Relaxed structures from a DFT study of interstitial Zn at the Frank partial of vacancy type in Si (Fd-3m)

They can include metastable forms and reference structures, such as a clean host or a free molecule. Learned potentials proposed many of the starting structures, and made any amorphous part.

The defect in the dipole's cell (Si616Zn), relaxed in r2SCAN:
617
Lattice="21.269 -20.057 -2.2998 19.0102 20.057 1.6686 0 0 15.3992" pbc="T T T"
Si 31.872 -7.062 -0.578
Si 34.043 -6.043 -0.599
Si 34.063 -3.647 -0.634
Si 29.645 -3.17 -0.63
Si 36.294 -2.785 -0.633
Si 29.716 -10.596 -0.452
Si 22.997 -13.39 -0.363
Si 23.023 -11.041 -0.366
Si 25.249 -10.175 -0.395
Si 25.279 -7.823 -0.393
Si 20.732 -7.302 -0.359
Si 27.462 -6.83 -0.433
Si 20.716 -4.995 -0.353
Si 27.53 -4.459 -0.422
Si 22.914 -4.221 -0.368
Si 18.589 -1.136 -0.361
Si 18.444 -17.277 -0.341
Si 20.716 -16.526 -0.349
Si 20.743 -14.177 -0.342
Si 16.187 -13.324 -0.304
Si 16.199 -10.961 -0.295
Si 18.48 -10.344 -0.33
Si 18.493 -8.025 -0.336
Si 14.018 -6.883 -0.293
Si 14.033 -4.549 -0.327
Si 16.338 -4.171 -0.341
Si 22.728 -1.942 -0.285
Si 11.76 -9.717 -0.195
Si 11.729 -7.33 -0.164
Si 24.827 -1.106 -0.235
Si 7.361 -6.055 -0.085
Si 24.821 1.16 -0.128
Si 7.395 -3.637 -0.044
Si 9.664 -2.887 -0.048
Si 2.825 -0.382 0.04
Si 27.098 1.382 0.022
Si 7.316 0.439 0.128
Si 9.551 -0.347 0.24
Zn 28.3 -2.067 1.116
Si 30.747 0.358 1.075
Si 32.979 -0.43 1.2
Si 30.806 -3.943 1.295
Si 32.947 -2.872 1.298
Si 13.174 -1.368 1.28
Si 39.71 -0.379 1.301
Si 37.463 0.396 1.276
Si 30.752 -6.347 1.357
Si 15.452 -1.138 1.438
Si 30.623 2.905 1.365
Si 32.892 3.656 1.365
Si 32.922 6.074 1.406
Si 26.372 -13.258 1.535
Si 26.4 -10.883 1.523
Si 28.581 -9.882 1.481
Si 28.624 -7.497 1.473
Si 24.111 -7.159 1.536
Si 26.265 -3.868 1.522
Si 15.425 1.127 1.534
Si 28.555 7.35 1.487
Si 28.523 9.738 1.518
Si 21.867 -17.288 1.574
Si 24.124 -16.49 1.567
Si 17.321 -14.125 1.613
Si 24.145 -14.127 1.559
Si 19.597 -13.426 1.588
Si 19.62 -11.088 1.59
Si 21.873 -10.324 1.563
Si 15.11 -10.097 1.639
Si 21.886 -7.992 1.563
Si 15.106 -7.752 1.627
Si 17.395 -7.244 1.593
Si 17.414 -4.946 1.584
Si 24.082 -4.835 1.551
Si 19.631 -4.227 1.579
Si 12.964 -3.656 1.596
Si 19.598 -1.921 1.576
Si 21.739 -1.148 1.64
Si 17.532 1.95 1.61
Si 26.266 6.902 1.616
Si 21.801 10.357 1.65
Si 24.083 10.978 1.616
Si 24.097 13.34 1.624
Si 12.836 -10.648 1.712
Si 25.939 -1.545 1.749
Si 21.696 1.152 1.689
Si 17.356 4.229 1.681
Si 23.945 4.187 1.668
Si 12.774 4.424 1.739
Si 26.249 4.568 1.653
Si 19.556 5.006 1.673
Si 19.547 7.312 1.677
Si 14.992 7.81 1.713
Si 21.786 8.039 1.658
Si 15.024 10.17 1.712
Si 17.253 11.044 1.684
Si 17.284 13.396 1.678
Si 19.539 14.187 1.66
Si 19.57 16.537 1.665
Si 21.842 17.291 1.658
Si 8.415 -7 1.823
Si 10.658 -6.372 1.786
Si 10.661 -3.953 1.835
Si 23.839 1.916 1.79
Si 12.802 6.801 1.751
Si 10.568 10.593 1.755
Si 3.982 -3.553 1.908
Si 6.251 -2.803 1.897
Si 3.999 2.8 1.941
Si 10.693 3.149 1.93
Si 6.233 3.661 1.932
Si 6.243 6.055 1.907
Si 8.42 7.057 1.873
Si 6.2 -0.389 2.027
Si 3.963 0.407 1.977
Si 27.619 0.216 2.06
Si 10.567 0.683 2.221
Si 29.7 -0.613 2.965
Si 12.601 -0.12 3.148
Si 34.098 0.407 3.144
Si 34.062 -3.649 3.236
Si 29.595 -3.143 3.162
Si 36.294 -2.786 3.226
Si 36.331 -0.392 3.193
Si 31.871 -7.059 3.293
Si 34.043 -6.045 3.257
Si 34.035 2.821 3.273
Si 36.305 3.568 3.26
Si 29.627 3.973 3.34
Si 31.87 7.021 3.349
Si 29.716 -10.596 3.401
Si 27.471 -6.8 3.401
Si 27.498 -4.425 3.412
Si 16.445 -1.901 3.384
Si 29.627 6.392 3.386
Si 18.446 -17.277 3.51
Si 20.718 -16.524 3.501
Si 20.745 -14.174 3.508
Si 23 -13.385 3.487
Si 16.19 -13.319 3.547
Si 23.027 -11.034 3.483
Si 18.482 -10.341 3.521
Si 25.255 -10.164 3.451
Si 18.495 -8.023 3.515
Si 25.286 -7.806 3.45
Si 20.733 -7.299 3.494
Si 20.72 -4.992 3.502
Si 14.033 -4.549 3.523
Si 16.338 -4.171 3.509
Si 22.92 -4.218 3.495
Si 18.586 -1.136 3.491
Si 18.538 1.164 3.538
Si 14.218 1.583 3.454
Si 25.177 7.771 3.548
Si 25.174 10.115 3.533
Si 27.447 10.669 3.461
Si 16.201 -10.958 3.556
Si 14.017 -6.883 3.557
Si 22.727 -1.94 3.575
Si 20.68 1.937 3.603
Si 27.318 3.709 3.594
Si 13.973 3.869 3.639
Si 20.649 4.242 3.596
Si 16.161 4.821 3.616
Si 22.867 4.962 3.593
Si 16.159 7.149 3.63
Si 22.888 7.26 3.58
Si 18.386 7.996 3.607
Si 18.404 10.328 3.604
Si 13.882 10.891 3.641
Si 20.658 11.098 3.58
Si 13.91 13.268 3.627
Si 20.685 13.437 3.58
Si 16.139 14.139 3.606
Si 22.962 14.14 3.557
Si 16.162 16.503 3.597
Si 18.42 17.3 3.592
Si 11.761 -9.717 3.655
Si 11.729 -7.329 3.686
Si 24.82 -1.094 3.715
Si 11.667 7.497 3.688
Si 11.703 9.887 3.68
Si 7.361 -6.054 3.764
Si 7.395 -3.636 3.805
Si 9.664 -2.887 3.801
Si 24.824 1.172 3.752
Si 9.549 3.896 3.849
Si 9.561 6.327 3.798
Si 2.825 -0.382 3.89
Si 0.579 0.392 3.866
Si 7.369 2.876 3.861
Si 7.316 0.44 3.978
Si 27.098 1.432 3.953
Si 9.55 -0.347 4.089
Si 30.759 0.405 4.95
Si 32.984 -0.417 5.042
Si 30.726 -3.867 5.145
Si 32.915 -2.853 5.147
Si 13.175 -1.368 5.13
Si 37.468 0.396 5.129
Si 30.715 -6.307 5.202
Si 39.713 -0.379 5.153
Si 30.629 2.928 5.235
Si 32.898 3.664 5.216
Si 28.576 -9.872 5.328
Si 28.611 -7.48 5.318
Si 15.452 -1.138 5.289
Si 32.927 6.079 5.257
Si 28.555 7.353 5.337
Si 21.869 -17.287 5.423
Si 24.126 -16.488 5.416
Si 24.146 -14.125 5.408
Si 19.601 -13.422 5.438
Si 26.373 -13.254 5.384
Si 19.626 -11.083 5.44
Si 26.398 -10.877 5.372
Si 21.88 -10.314 5.413
Si 21.898 -7.982 5.413
Si 17.394 -7.243 5.443
Si 24.126 -7.136 5.386
Si 17.412 -4.946 5.435
Si 24.125 -4.808 5.404
Si 19.629 -4.227 5.431
Si 26.317 -3.86 5.374
Si 12.964 -3.656 5.446
Si 19.592 -1.922 5.428
Si 15.427 1.127 5.384
Si 28.523 9.739 5.368
Si 17.324 -14.122 5.463
Si 15.109 -10.096 5.489
Si 15.105 -7.752 5.477
Si 21.731 -1.149 5.496
Si 21.687 1.152 5.54
Si 17.534 1.949 5.46
Si 17.356 4.228 5.531
Si 23.943 4.197 5.523
Si 26.247 4.585 5.517
Si 19.556 5.006 5.524
Si 26.264 6.915 5.474
Si 19.548 7.312 5.528
Si 21.787 8.038 5.509
Si 21.802 10.357 5.5
Si 17.253 11.044 5.533
Si 24.083 10.978 5.467
Si 24.097 13.34 5.473
Si 17.283 13.396 5.528
Si 19.539 14.187 5.509
Si 19.569 16.537 5.515
Si 21.842 17.291 5.508
Si 12.836 -10.647 5.562
Si 10.658 -6.371 5.636
Si 26.077 -1.575 5.595
Si 12.774 4.424 5.588
Si 12.802 6.802 5.601
Si 14.992 7.81 5.562
Si 15.024 10.17 5.561
Si 10.568 10.595 5.617
Si 8.415 -6.998 5.673
Si 10.661 -3.952 5.685
Si 6.252 -2.803 5.747
Si 23.824 1.929 5.654
Si 8.42 7.057 5.726
Si 3.982 -3.553 5.758
Si 3.964 0.407 5.827
Si 3.999 2.8 5.791
Si 10.693 3.149 5.78
Si 6.234 3.661 5.783
Si 6.243 6.055 5.758
Si 6.201 -0.389 5.877
Si 27.687 0.134 5.894
Si 10.565 0.683 6.07
Si 29.732 -0.655 6.793
Si 36.331 -0.392 7.042
Si 12.599 -0.119 6.997
Si 34.096 0.409 6.992
Si 31.858 -7.04 7.129
Si 34.039 -6.041 7.103
Si 34.049 -3.645 7.075
Si 29.593 -3.125 7.072
Si 36.287 -2.786 7.071
Si 34.039 2.823 7.121
Si 36.308 3.57 7.11
Si 29.715 -10.588 7.247
Si 16.445 -1.902 7.236
Si 29.624 3.986 7.193
Si 29.623 6.401 7.24
Si 31.869 7.022 7.198
Si 23.002 -13.381 7.337
Si 23.031 -11.029 7.333
Si 25.26 -10.155 7.303
Si 25.293 -7.795 7.303
Si 20.736 -7.298 7.343
Si 27.483 -6.787 7.261
Si 20.728 -4.991 7.35
Si 27.515 -4.408 7.278
Si 22.929 -4.216 7.341
Si 18.586 -1.136 7.345
Si 14.216 1.583 7.303
Si 27.446 10.672 7.31
Si 18.448 -17.275 7.359
Si 20.72 -16.522 7.351
Si 20.747 -14.171 7.357
Si 16.189 -13.321 7.396
Si 16.201 -10.959 7.405
Si 18.483 -10.341 7.37
Si 18.497 -8.022 7.364
Si 14.017 -6.882 7.407
Si 14.032 -4.549 7.373
Si 16.337 -4.171 7.36
Si 22.749 -1.937 7.418
Si 18.537 1.164 7.391
Si 27.322 3.677 7.435
Si 20.649 4.242 7.447
Si 22.866 4.964 7.448
Si 22.887 7.262 7.433
Si 25.175 7.777 7.404
Si 25.173 10.12 7.387
Si 20.658 11.099 7.429
Si 20.685 13.437 7.43
Si 22.962 14.14 7.406
Si 16.166 16.502 7.45
Si 18.423 17.301 7.444
Si 11.76 -9.716 7.504
Si 11.729 -7.329 7.536
Si 24.856 -1.112 7.504
Si 20.679 1.936 7.458
Si 13.972 3.869 7.488
Si 16.161 4.822 7.465
Si 16.159 7.149 7.48
Si 11.669 7.494 7.54
Si 18.385 7.996 7.456
Si 11.707 9.883 7.534
Si 18.404 10.329 7.454
Si 13.885 10.889 7.493
Si 13.913 13.266 7.48
Si 16.141 14.138 7.457
Si 7.361 -6.054 7.615
Si 24.832 1.155 7.59
Si 9.562 6.326 7.649
Si 7.395 -3.636 7.655
Si 9.663 -2.886 7.651
Si 2.828 -0.381 7.74
Si 0.583 0.393 7.716
Si 7.369 2.876 7.711
Si 9.549 3.895 7.699
Si 7.316 0.44 7.828
Si 27.11 1.388 7.756
Si 9.551 -0.347 7.94
Si 30.742 0.372 8.774
Si 32.976 -0.419 8.888
Si 30.739 -3.877 9.003
Si 32.92 -2.858 8.999
Si 13.171 -1.368 8.98
Si 39.715 -0.379 9.001
Si 37.471 0.397 8.976
Si 30.724 -6.311 9.061
Si 15.448 -1.138 9.138
Si 30.625 2.912 9.069
Si 32.894 3.658 9.063
Si 32.924 6.077 9.106
Si 26.373 -13.252 9.234
Si 26.4 -10.875 9.222
Si 28.58 -9.873 9.18
Si 28.618 -7.482 9.174
Si 24.126 -7.135 9.237
Si 26.314 -3.855 9.23
Si 15.423 1.127 9.233
Si 28.552 7.36 9.186
Si 28.521 9.744 9.218
Si 21.868 -17.286 9.273
Si 24.126 -16.487 9.266
Si 17.325 -14.121 9.312
Si 24.146 -14.124 9.259
Si 19.601 -13.421 9.287
Si 19.626 -11.082 9.29
Si 21.88 -10.314 9.263
Si 15.11 -10.095 9.338
Si 21.899 -7.981 9.263
Si 15.106 -7.751 9.326
Si 17.396 -7.243 9.292
Si 17.416 -4.945 9.284
Si 24.125 -4.808 9.255
Si 19.635 -4.227 9.279
Si 12.963 -3.656 9.296
Si 19.605 -1.921 9.276
Si 21.749 -1.151 9.341
Si 17.529 1.95 9.309
Si 26.266 6.901 9.32
Si 24.082 10.981 9.318
Si 24.097 13.342 9.324
Si 12.837 -10.647 9.411
Si 26.07 -1.569 9.43
Si 21.696 1.149 9.39
Si 17.355 4.229 9.381
Si 23.947 4.184 9.37
Si 12.775 4.422 9.438
Si 26.252 4.565 9.359
Si 19.555 5.006 9.374
Si 19.547 7.313 9.377
Si 14.993 7.809 9.413
Si 21.785 8.041 9.359
Si 15.025 10.169 9.412
Si 21.801 10.359 9.35
Si 17.254 11.043 9.384
Si 17.285 13.396 9.379
Si 19.54 14.187 9.36
Si 19.573 16.537 9.365
Si 21.845 17.291 9.358
Si 8.414 -6.999 9.524
Si 10.658 -6.372 9.486
Si 10.66 -3.953 9.535
Si 23.839 1.913 9.498
Si 12.804 6.799 9.451
Si 10.566 10.608 9.459
Si 3.983 -3.552 9.608
Si 6.253 -2.803 9.598
Si 4 2.802 9.641
Si 10.693 3.148 9.63
Si 6.234 3.663 9.632
Si 6.244 6.059 9.607
Si 8.42 7.063 9.573
Si 6.201 -0.389 9.727
Si 27.684 0.138 9.737
Si 3.965 0.408 9.678
Si 10.566 0.683 9.921
Si 29.729 -0.653 10.643
Si 12.6 -0.12 10.848
Si 34.098 0.41 10.836
Si 34.057 -3.645 10.927
Si 29.597 -3.127 10.92
Si 36.292 -2.786 10.919
Si 36.331 -0.392 10.886
Si 31.865 -7.054 10.982
Si 34.04 -6.042 10.955
Si 34.04 2.824 10.969
Si 36.309 3.572 10.958
Si 29.624 3.987 11.03
Si 31.87 7.022 11.047
Si 29.716 -10.592 11.098
Si 27.481 -6.789 11.112
Si 27.517 -4.411 11.129
Si 16.445 -1.902 11.082
Si 29.623 6.401 11.082
Si 18.445 -17.275 11.208
Si 20.718 -16.523 11.201
Si 20.746 -14.172 11.207
Si 23.001 -13.382 11.187
Si 16.193 -13.317 11.245
Si 23.03 -11.03 11.183
Si 18.484 -10.339 11.22
Si 25.259 -10.157 11.153
Si 18.498 -8.021 11.213
Si 25.292 -7.797 11.154
Si 20.737 -7.298 11.193
Si 20.729 -4.992 11.2
Si 14.032 -4.55 11.221
Si 16.336 -4.171 11.206
Si 22.931 -4.218 11.192
Si 18.586 -1.136 11.187
Si 18.534 1.164 11.237
Si 14.217 1.582 11.154
Si 25.176 7.771 11.248
Si 25.173 10.115 11.234
Si 27.446 10.67 11.161
Si 16.203 -10.956 11.254
Si 14.017 -6.883 11.256
Si 22.756 -1.938 11.27
Si 20.675 1.935 11.3
Si 27.324 3.669 11.286
Si 13.973 3.868 11.339
Si 20.649 4.241 11.295
Si 16.161 4.821 11.316
Si 22.866 4.962 11.291
Si 16.159 7.148 11.33
Si 22.887 7.26 11.28
Si 18.386 7.996 11.307
Si 18.405 10.328 11.304
Si 13.883 10.891 11.34
Si 20.658 11.099 11.28
Si 13.909 13.269 11.327
Si 20.686 13.438 11.28
Si 16.138 14.139 11.305
Si 22.963 14.141 11.257
Si 16.164 16.503 11.295
Si 18.422 17.301 11.29
Si 11.76 -9.718 11.354
Si 11.728 -7.33 11.386
Si 24.866 -1.119 11.355
Si 24.838 1.148 11.444
Si 11.668 7.496 11.385
Si 11.704 9.886 11.376
Si 7.361 -6.055 11.465
Si 7.395 -3.636 11.506
Si 9.663 -2.887 11.501
Si 9.549 3.897 11.548
Si 9.561 6.328 11.496
Si 2.826 -0.381 11.591
Si 0.58 0.394 11.566
Si 27.117 1.377 11.612
Si 7.369 2.877 11.56
Si 7.316 0.44 11.678
Si 9.551 -0.348 11.79
Si 30.759 0.423 12.599
Si 32.978 -0.412 12.731
Si 30.761 -3.902 12.823
Si 32.925 -2.849 12.842
Si 13.175 -1.369 12.83
Si 37.463 0.397 12.826
Si 30.718 -6.334 12.905
Si 39.709 -0.379 12.851
Si 30.635 2.938 12.905
Si 32.903 3.669 12.911
Si 28.576 -9.88 13.03
Si 28.612 -7.493 13.024
Si 15.453 -1.139 12.988
Si 32.93 6.083 12.955
Si 28.554 7.351 13.036
Si 21.867 -17.288 13.123
Si 24.124 -16.49 13.116
Si 24.144 -14.127 13.108
Si 19.599 -13.423 13.137
Si 26.371 -13.257 13.083
Si 19.624 -11.084 13.139
Si 26.397 -10.882 13.072
Si 21.878 -10.317 13.113
Si 21.897 -7.984 13.112
Si 17.394 -7.244 13.141
Si 24.124 -7.141 13.089
Si 17.411 -4.947 13.132
Si 24.127 -4.813 13.107
Si 19.627 -4.228 13.125
Si 26.323 -3.872 13.089
Si 12.965 -3.657 13.145
Si 19.595 -1.923 13.12
Si 15.426 1.127 13.084
Si 28.522 9.738 13.068
Si 17.322 -14.124 13.162
Si 15.109 -10.097 13.188
Si 15.105 -7.753 13.175
Si 21.736 -1.151 13.182
Si 21.684 1.149 13.234
Si 17.534 1.949 13.16
Si 17.356 4.228 13.231
Si 23.944 4.19 13.216
Si 26.25 4.568 13.203
Si 19.556 5.005 13.223
Si 26.265 6.902 13.167
Si 19.548 7.312 13.227
Si 21.786 8.038 13.208
Si 21.802 10.357 13.2
Si 17.253 11.044 13.233
Si 24.083 10.978 13.166
Si 24.097 13.34 13.174
Si 17.284 13.396 13.227
Si 19.54 14.187 13.209
Si 19.571 16.538 13.213
Si 21.844 17.292 13.207
Si 12.836 -10.649 13.261
Si 10.658 -6.372 13.336
Si 26.082 -1.585 13.282
Si 23.822 1.921 13.331
Si 12.774 4.423 13.286
Si 12.803 6.801 13.298
Si 14.992 7.81 13.261
Si 15.025 10.169 13.26
Si 10.57 10.6 13.308
Si 8.415 -7 13.373
Si 10.662 -3.953 13.385
Si 6.252 -2.803 13.447
Si 8.421 7.06 13.423
Si 3.982 -3.553 13.458
Si 3.965 0.408 13.527
Si 4 2.801 13.491
Si 10.693 3.149 13.479
Si 6.234 3.662 13.482
Si 6.244 6.057 13.456
Si 6.201 -0.389 13.577
Si 27.719 0.104 13.583
Si 10.566 0.683 13.77
Si 29.793 -0.677 14.45
Si 36.323 -0.391 14.739
Si 12.601 -0.12 14.697
Si 34.085 0.406 14.692
Si 34.035 2.822 14.821
Si 36.306 3.569 14.809
Si 16.448 -1.902 14.933
Si 29.624 3.973 14.884
Si 29.624 6.392 14.936
Si 31.869 7.02 14.897
Si 14.217 1.584 15.003
Si 27.447 10.668 15.011
Si 18.538 1.163 15.09
Si 27.32 3.673 15.128
Si 20.649 4.241 15.145
Si 22.867 4.961 15.141
Si 22.888 7.259 15.131
Si 25.177 7.771 15.097
Si 25.174 10.115 15.083
Si 20.658 11.098 15.129
Si 20.685 13.437 15.13
Si 22.962 14.14 15.106
Si 16.167 16.502 15.143
Si 18.423 17.301 15.14
Si 20.681 1.935 15.153
Si 13.972 3.87 15.188
Si 16.161 4.822 15.165
Si 16.158 7.149 15.18
Si 11.669 7.493 15.235
Si 18.385 7.996 15.156
Si 11.708 9.881 15.226
Si 18.404 10.328 15.154
Si 13.885 10.888 15.19
Si 13.914 13.266 15.175
Si 16.141 14.138 15.154
Si 9.562 6.326 15.346
Si 0.579 0.392 15.415
Si 7.369 2.876 15.41
Si 9.549 3.895 15.398
